Calculated properties

(Sr, Zr) co-substituted perovskite CaTiO$_3$ (1 Sr on Ca sites and 1 Zr on Ti sites per 8 formula units), one SQS supercell relaxed to zero stress, P1 symmetry, pseudocubic a ≤ b ≤ c / DFT (LDA) (remark: not checked against measurements; the perovskite cell's tilts and polarity may come from its cation order) / ⟨B–X–B⟩ angle (B = octahedral cation, X = bridging anion): 153.2 degrees / largest cell-angle deviation Δθ$_{max}$ from 90°: 1.1 degrees